C<sub>2</sub>H<sub>12</sub>F<sub>6</sub>N<sub>6</sub>Ti (C2/m, monoclinic); r²SCAN0; calculated smallest direct gap 5.512 eV
Au1 Hf2 Sb1 Ti4 (Pm, monoclinic); r2SCAN meta-GGA; mean distance from the Au site to its 12 nearest neighbours 2.933 Å
Al2 Ga2 Mg1 O8 Zn1 (Imm2, orthorhombic), -1.5% biaxial (001) strain at constant perpendicular cell length; mTASK; onset of strong absorption (10 per μm) 6.878 eV; reflectance at 589 nm 6.207 %; refractive index at 589 nm 1.664; extinction coefficient at 589 nm 0.000; refractive index at 193 nm 1.870; extinction coefficient at 193 nm 0.103
NaCrTe2 (P-3m1); DFT-LDA; elastic constant C44 23.52 GPa; largest spin moment on one atom 2.759 μB; Poisson's ratio (Hill average) 0.263; longitudinal speed of sound in a polycrystal 3.714 km/s; transverse speed of sound in a polycrystal 2.106 km/s; elastic Debye temperature 240.9 K
Ca1 Co1 Fe1 Ge1 Si1 (P4mm, tetragonal); MACE-MPA-0 (machine-learned potential); lowest optical phonon at the zone centre (negative if imaginary) 51.48 cm⁻¹
Ba2Pt2Pd2P3 (I-4m2); DFT (PBEsol); bulk modulus 115 GPa
B2 In2 N3 P1 (R3m, rhombohedral); r²SCAN+rVV10 (remark: doubtful: the average over energy may be far from the value at the Fermi level itself, and can even change the other way); density of states within about 0.2 eV of the Fermi level 0.214 states/eV per atom
Ag6 As1 Au2 (Immm, orthorhombic), lattice parameters set to Au<sub>2</sub>Ag<sub>6</sub>Sb values; PET-OMAD-S (machine-learned potential); bulk modulus 94 GPa
Al1 Co2 Cu2 Ir1 (Imm2, orthorhombic); PET-OMat-S (machine-learned potential) (remark: without LO-TO splitting); top optical phonon 346 cm-1
Cu3 Fe1 Ta4 (Pmmm, orthorhombic); WC; net moment 0.12 μB/atom
Cr1 Hf2 Ni1 (P4/mmm, tetragonal); DFT-LDA; calculated band gap 0.00 eV
Cd1 Hg3 Se8 Zn4 (P3m1, trigonal), under biaxial strain of +1.6% in the (10-10) plane; r2SCAN meta-GGA; volume 26.3 Å³/atom
Fe3 La1 O9 Sr2 (P-3m1, trigonal), under biaxial strain of +0.5% in the (0001) plane; r2SCAN meta-GGA; strain normal to the (0001) plane -0.267 %
Mo2W5 (R-3m); HSE06 hybrid DFT; calculated band gap 0.00 eV
Cd3 La3 Rh1 Sn2 (P-62m, hexagonal); PET-MAD-S 1.6 (machine-learned potential); shear modulus (Hill average) 27.39 GPa; Young's modulus (Hill average) 70.75 GPa; elastic constant C11 86.77 GPa; elastic constant C12 36.68 GPa; elastic constant C13 44.49 GPa; elastic constant C33 84.54 GPa
Ni3 W1 (P6<sub>3</sub>/mmc, hexagonal); r2SCAN meta-GGA; density 12.82 g/cm³; mean distance to the nearest neighbour 2.513 Å; lattice constant a 5.040 Å; lattice constant c 4.238 Å; mean distance from the Ni site to its 12 nearest neighbours 2.546 Å